Computed values

formation of Mo(acac)* and CH₃C(O)CC(CH₃)O* from the adsorbed acetylacetonato complex Mo(CH₃C(O)CC(CH₃)O)(acac) on Mo(110), acac: acetylacetonate; harmonic transition-state theory on r2SCAN+rVV10//rev-vdW-DF2 (remark: the same calculation in rev-vdW-DF2 missed its lab check on barriers; the barrier may be too low, as DFT didn't follow the whole path; the barrier may be far too high, as the path may not begin at the reactant's lowest pose; DFT didn't follow the whole path); log10(k1/s⁻¹), forward step, T = 200 °C -5.2; log10(k1/s⁻¹), forward step, T = 300 °C -1.9; log10(k1/s⁻¹), forward step, T = 400 °C 0.4; log₁₀(k_−1/s⁻¹), reverse step, per site with θ = 1 for each reacting adsorbate, T = 300 °C 0.8
gas-phase reaction YCl3 → YCl2 + Cl; CCSD(T)//PBE0-D3(BJ) (remark: not checked against measurements); ΔH_diss(298 K) of the bond 510.8 kJ/mol
free-standing HfO₂(111) (rhombohedral R3 parent phase, thickness of 5 cation layers), indices referred to a 5.1 × 5.1 × 5.1 Å cell, clean surfaces, faces labeled by the as-cut polarization; r2SCAN on r2SCAN+rVV10 geometries (remark: not checked against measurements); parent bulk phase energy with the monoclinic (P21/c) bulk set to zero 203.7 meV per cation
AlN(10-10), with one OH on each top Al and one H on each top N, band of the bend of OH bonded to Al (mixed with the Al-O stretch of OH bonded to Al; 6 modes per cell), 0.9 nm² cell; r2SCAN+rVV10 (remark: not checked against measurements); IIR per cell (E ⊥ surface) 80 km/mol
Cu₂O(100) slab with 5.6 bridge-bonded OH per nm² (native Cu oxide model), (cyclopentadienyl)tris(dimethylamido)hafnium adsorbed, 1.43 nm² of surface per supercell; transition-state theory on optB88-vdW//r2SCAN+rVV10 (remark: not checked against measurements); Arrhenius activation energy Ea,des for desorption of the intact molecule, T = 250 °C 1.17 eV; log10 of the rate coefficient for molecular desorption in s⁻¹ at 150 °C 5.6; log10 of the rate coefficient for molecular desorption in s⁻¹ at 250 °C 8.3; log10 of the rate coefficient for molecular desorption in s⁻¹ at 350 °C 10.1; log10 of the rate coefficient for molecular desorption in s⁻¹ at 450 °C 11.4
ruthenium aluminide (RuAl) (Pm3̄m), unsupported (100) film with a thickness of 1.04 nm, made, 7 atomic layers, Al-terminated on both sides, ordered H adlayer of 5.6 atoms/nm² on the top surface; r2SCAN (remark: not checked against measurements); E_ads per H atom (vs. ½ H₂, negative = exothermic, ZPE excluded) 0.00 eV
bare Pt(111) surface, tricarbonyl(trimethylenemethane)ruthenium adsorbed on a full inhibitor layer of butanethiol (bound by BuSH → C4H9S* + ½ H2; 5.4 per nm²), less one molecule per cell,, 1.67 nm² slab cell, gas phase at 10 Pa; transition-state theory on optB88-vdW//r2SCAN+rVV10 (remark: not checked against measurements; with estimated vibrations); log10 of the fractional coverage of physisorbed or chemisorbed intact molecules in equilibrium with the gas at 250 °C, not counting reactions -6.8
InGaZnO₄ with an amorphous structure, O atom (neighbours Ga at 1.93 Å (which has 5 O), Zn at 2.15 Å (4 O), In at 2.23 Å (6 O), In at 2.23 Å (4 O); 2.47 Å from the defect) at an O vacancy (charge +2; the missing O was bonded to 1 In, 1 Ga and 1 Zn; nearest metals Ga at 2.1 Å, Zn at 2.1 Å, In at 2.5 Å, Ga at 3.0 Å and Zn at 3.4 Å); LAK ΔSCF on r2SCAN geometries (remark: not checked against measurements; a learned potential made the glass; without the cell's charged background, about 0.2 eV higher per unit of positive charge); O 1s binding energy relative to the average for oxygen in the defect-free film 0.40 eV
α-SnO (P4/nmm), B on Sn's site; HSE06 + a hydrogenic model with r2SCAN's band mass (remark: an unsure finite-size correction; this method missed its lab check); E(0/+) - E_VBM 0.33 eV; donor ionization energy (0/+) 0.01 eV
a-In–Ga–Zn–O with cation ratio In:Ga:Zn = 3:1:1, O atom (bonded to 3 In and 1 Zn; 3.44 Å from the defect) at interstitial H (charge -1; as H on metal; nearest metals In at 1.7 Å, In at 2.1 Å, In at 3.1 Å, In at 3.5 Å and Ga at 4.0 Å); r2SCAN (remark: such values missed their lab check; a learned potential made the glass; usually not the lowest form at this charge; includes a lasting rearrangement of the glass); electric quadrupole coupling constant C_Q of the O-17 nucleus 1.95 MHz; ηQ 0.43
Pt_2 cluster supported on a MoS₂ monolayer, lowest-energy geometry found, no chemical reaction with the support; HSE06+D3(BJ)//r2SCAN+rVV10 (remark: the same calculation in r2SCAN+rVV10 missed its lab check); island binding energy per atom with respect to well-separated adatoms (> 0 if bound) 0.12 eV; detachment energy of one atom to an isolated adatom 0.25 eV; average binding energy per atom of the supported cluster, free-atom reference (positive = bound) 3.12 eV
B20 CoSi(001) homojunction at an interfacial Cl coverage of 7.8 atoms nm⁻², bottom layer named first, in-plane close-packed directions parallel; r2SCAN (remark: an idealized interface); mean net atomic charge of interlayer Cl (Bader analysis) -0.62 e; closest Cl-Si approach 2.31 Å; closest Cl-Co approach 2.27 Å
(0001) surface of β-Si₃N₄ terminated by NH₂ (6.0 nm⁻²) and NH (6.0 nm⁻²), etch step (*N)2(*NH)Si(CH3) + H2O(g) → (*N)2Si(CH3)(OH)···*NH2 (H2O adding across the Si-N back bond (to *NH)), simulation box with 1.50 nm² in-plane area; r2SCAN+rVV10; Si-O distance at the transition state (a bond that the reaction forms) 2.06 Å; N-H distance at the transition state (a bond that the reaction forms) 1.17 Å; oxygen–hydrogen separation in the transition state for the bond that breaks 1.27 Å; TS imaginary frequency (lower bound) 720 cm^-1
initially bare Cu(111), after adsorbing 18.2 N per nm², reaction 1/2 N2(g) → N(surface), 0.66 nm² cell; RPBE//r2SCAN+rVV10 (remark: r2SCAN+rVV10 missed its lab check; a rebuilt layer, which a real surface needn't reach); ΔEr averaged over coverage from 0 to this value 1.60 eV; average reaction energy from 13.7 per nm² to this coverage 1.85 eV
α-cristobalite SiO₂(101) with single silanols (one OH per surface Si) at 4.9 per nm², reaction O-SiMe3* + MoO2Cl2 → O-MoO2Cl* + SiMe3Cl (inhibitor's displacement; following O-H* + SiMe3(NMe2) → O-SiMe3* + HNMe2; the grafted Si is bonded to one O of the surface), slab model with a 1.63 nm² lateral cell; transition-state theory on rev-vdW-DF2//r2SCAN+rVV10 (remark: not checked against measurements); log10 of the gas-surface reaction rate in s⁻¹ per free site at a reactant gas pressure of 1 Torr and 100 °C -21.4; log10 of the gas-surface reaction rate in s⁻¹ per free site at a reactant gas pressure of 1 Torr and 200 °C -17.2; log10 of the gas-surface reaction rate in s⁻¹ per free site at a reactant gas pressure of 1 Torr and 300 °C -14.4; log10 of the gas-surface reaction rate in s⁻¹ per free site at a reactant gas pressure of 1 Torr and 400 °C -12.4; log10 of the rate constant in s⁻¹ from the adsorbed state at 100 °C -15.4; log10 of the rate constant in s⁻¹ from the adsorbed state at 200 °C -9.8
elemental silver (Ag) (Fm3̄m), substitutional phosphorus dopant; r2SCAN (remark: not checked against measurements); site energy of P relative to its most favourable site, E_f − E_f,min 0.00 eV
clean wurtzite ZnO(101̄0) surface, ligand transfer O* + Hhfac → O-H* + hfac*, which hands hfac to a top Zn atom (originally bonded to 3 O), periodic surface cell, 1.34 nm² in area; rev-vdW-DF2//r2SCAN+rVV10 (remark: not checked against measurements; a higher saddle may lie on the way; a lower path may exist; the saddle covers only a later part of the step; the saddle covers only part of the step; the saddle may be that of another motion); reverse reaction barrier 0.21 eV
wurtzite AlN with 16.7% In on the cation sublattice, (0001) film, biaxial strain ε = -1%, one quasi-random cation arrangement in an Al₄₀In₈N₄₈ cell; r2SCAN+rVV10; effective coordination of Al atoms 4.0; average bond length lav of Al 1.890 Å; effective coordination of In atoms 4.0; average bond length lav of In 2.105 Å; effective coordination of N atoms 3.8; average bond length lav of N 1.908 Å
F(ads) on MoSi₂(112) (tetragonal, Si termination, Si precoverage 16.9 nm⁻²), slab area 1.24 × 10⁻¹⁴ cm² per cell; rev-vdW-DF2 (remark: the surface itself rearranges; the layer rearranges into a lower form than its reference; the layer has a lower arrangement that the search missed); shortest F–Si bond length between adsorbate and surface 1.63 Å
orthorhombic (Pca2_1) Hf₀.₅Zr₀.₅O₂(001) ferroelectric capacitor with Mo(110) electrodes at zero bias, 8 cation planes thick, ordered alloy, bcc Mo strained to fit the film, abrupt single-domain model, polarization counted from cubic fluorite, with 1/2 O added and 1/2 H added for each outermost cation at its top interface, polarized away from the top interface; r2SCAN+rVV10 (remark: the same calculation in HSE06 missed its lab check); electron barrier height for polarization directed away from the interface 1.82 eV; electron barrier height for polarization directed toward the interface 1.42 eV; hole barrier height for polarization directed away from the interface 2.78 eV; p-type Schottky barrier with polarisation pointing towards the interface 3.18 eV
rutile TiO₂(110) after chlorination to a terminal Cl density of 2.6/nm² and a bridging Cl density of 2.6/nm², etch step *TiCl2 + *O + HF(g) + H2O(g) → *TiCl2-F + *O-H + H2O(g) (HF splitting its H-F bond over TiCl2 and O, with H2O as the proton's relay), site with four Ti–O bonds (1.83, 1.84, 1.96, 2.01 Å) and two Ti–Cl bonds (2.47, 2.50 Å) on one Ti in the starting structure, 1.15 nm² per cell; ωB97M-V//r2SCAN+rVV10 (remark: not checked against measurements; a barrierless path may exist; a higher saddle may lie on the way; includes the strain of a crowded layer; other bonds change too; sensitive to the slab's thickness; the barrier may be largely the molecule's release from another site; the saddle covers only a later part of the step); highest overall barrier between any state and a later state, with the desorption step counted 1.64 eV
sixth transition state in the aqueous cleavage of the Si-N bond of Si(OSiH3)2(NH2)-NHSiH3 (a cluster model of silicon oxynitride) by water (helped by H3PO4), 3 further explicit waters, etchant at 1 mol/L, associative path; at this point: Si-N breaks; B3LYP-D4/C-PCM; silicon–nitrogen separation along the bond to the leaving group 2.503 Å; absolute value of the imaginary frequency 165 cm^-1
clean Si(001)-2x1, Ge top layer, reaction Ga (adatom) + Ge (top layer) → Ga (top layer) + Ge (adatom) (an adatom's exchange into the top layer), slab model with a 2.36 nm² lateral cell; transition-state theory on rev-vdW-DF2//r2SCAN+rVV10 (remark: not checked against measurements); base-10 logarithm of the barrier-crossing rate constant in s⁻¹ at 400 °C 6.8; base-10 logarithm of the barrier-crossing rate constant in s⁻¹ at 600 °C 8.1; base-10 logarithm of the barrier-crossing rate constant in s⁻¹ at 800 °C 9.0; base-10 logarithm of the barrier-crossing rate constant in s⁻¹ at 1000 °C 9.5
gas-phase electron–Rh(O)H collision process yielding the RhH⁺ fragment ion, a neutral O atom and 2 free electrons; r2SCAN-D4//ωB97X-D3(BJ) (remark: not checked against measurements); thermochemical threshold at 0 K 12.85 eV
loss of neutral SiCl₃ on electron ionization of gaseous SiCl₃(NSi₂H₆) to leave a rearranged NSi₂H₆⁺ cation and 2 free electrons; r2SCAN-D4//ωB97X-D3(BJ) (remark: not checked against measurements); thermochemical threshold at 0 K 10.58 eV
otherwise adsorbate-free Si(001)-(2×1) capped by one monolayer of Ge, reaction SnH2* → Sn* + H2(g) (elimination from an adsorbed fragment; the group's H leaves with one of its own H atoms) bridging neighbouring atoms of two dimers in one row (Ge and Ge), slab model with a 2.36 nm² lateral cell; RPBE//r2SCAN+rVV10 (remark: not checked against measurements; the surface rearranged as it relaxed); desorption energy of the gas-phase product -0.02 eV
Ga-Zn-O in the amorphous phase (Ga:Zn at. ratio 1:2), O atom (bonded to 1 Ga and 3 Zn; to 1 Ga and 2 Zn without the defect; 3.21 Å from the defect) at interstitial H (charge -1; as a hydroxyl; nearest metals Ga at 2.3 Å, Zn at 2.3 Å, Zn at 2.4 Å, Zn at 2.6 Å and Zn at 2.7 Å); r2SCAN (remark: not checked against measurements; a learned potential made the glass; metals trap two of the electrons, and in HSE06 such forms are almost never as stable as charge +1; includes a lasting rearrangement of the glass; without the cell's charged background, about 0.2 eV higher per unit of positive charge; with the core hole its sign may differ); initial-state chemical shift of the O 1s binding energy from its mean in the defect-free film -0.26 eV; initial-state oxygen 1s core-electron binding energy minus that of the same atom without the defect 0.43 eV
Cl on O's site in amorphous In-Ga oxide (In:Ga = 3:1), at an O site originally bonded to In at 2.06 Å, In at 2.07 Å, In at 2.10 Å; HISS (remark: a learned potential made the glass; not checked against measurements; one site in one model); O vacancy filling energy relative to ½Cl₂ (q = 0 empty, q = +1 filled, EF at the CBM, negative if exothermic) -1.97 eV; O vacancy filling energy relative to ½Cl₂ (q = +2 empty, q = +1 filled, EF at the CBM, negative if exothermic) -1.90 eV
atomic Cl adsorbed on Al-terminated θ-CuAl2(001) precovered with 13.7 O per nm², slab area 1.46 × 10⁻¹⁴ cm² per cell; rev-vdW-DF2 (remark: this method missed its lab check on clean surfaces; the surface itself rearranges; the layer rearranges into a lower form than its reference; the layer has a lower arrangement that the search missed; may include a further rebuilding of the surface); adsorbate binding energy (negative = attractive) -4.50 eV; change in E_ads with respect to the pristine surface (positive = less strongly bound) -0.60 eV
the gas-phase ligand exchange WOCl4 + Al(C2H5)3 → WO(C2H5)Cl3 + Al(C2H5)2Cl; PBE0-D3(BJ)//ωB97X-D3(BJ) (remark: not checked against measurements); ΔH_rxn at 298 K -85.3 kJ/mol
[Hg(NH₃)₂(H₂O)₃]2+ in water, trigonal bipyramidal, spin multiplicity 1; ωB97M-V/SMD//B3LYP-D4 with no outer waters; WBI(Hg–NH3) 0.39; Hg–OH₂ bond order (Wiberg) 0.03
transition state of the gas-phase reaction Al(CH3CH(CH3)O)(CH3)2 + cyclo[NHSiH2NHSiH2] → Al(NHSiH2NHSiH2CH3)(CH3CH(CH3)O)(CH3), singlet path; second reactant: a molecular model of a silazane ring of two Si; surface modeled: silicon nitride; ωB97X-D3(BJ); absolute value of the imaginary frequency 225 cm^-1; r_Al–Si (extra reactant–reactant bond) 2.69 Å; Al–Si Mayer BO (additional inter-reactant bond) 0.19; Hirshfeld group charge Q of the atoms originating from the first reactant -0.01 e